Calculated properties

InAl2N3 in P3m1, No. 156 (+3% uniaxial strain along [0001]) was studied in TASK, where its calculated band gap equals 1.77 eV.